First-principles data

Task: estimate the r2SCAN on r2SCAN+rVV10 geometries result for a C atom (bonded to 3 H and In; C-In 2.18 Å; one of 2 alike) of intact adsorbed InMe3 on amorphous SiO$_2$ bearing 4.1 OH groups per square nanometer (adsorbate coverage of 0.69 per nm²) (remark: one small patch, and a learned potential made the glass; the surface is metastable, as it has a lower form).
Answer: Bader charge of C (ground state) -0.39 e, Bader charge of C (with the core hole, counting its charge) -1.23 e and adsorbate's gain of Bader electrons with the core hole (which overstates the charge transfer) 0.08